V₂ZnC MAX phase by PBE -> magnetization M 0.00 μB/atom